Simulation summary

Q: What does transition-state theory on r²SCAN+rVV10 (no better than guessing on published processes) give for the initial uptake of bis(cyclopentadienyl)dihydridomolybdenum with no inhibitor on clean Mo(110) surface versus an a-TiO2 surface with 4.1 OH groups per nm² (precursor at 10 Pa) (remark: this method missed its lab check on sticking probabilities; first steps on ideal surfaces, not a film's selectivity; one patch of a glass that a learned potential made; this approach missed its lab check on selectivity; uptake on Mo(110) may be too high)?
A: The log10 of the uptake rate on Mo(110) over that on TiO2 (250 °C) is 5.1 and the log10 of the uptake rate on Mo(110) over that on TiO2 (350 °C) is 4.8.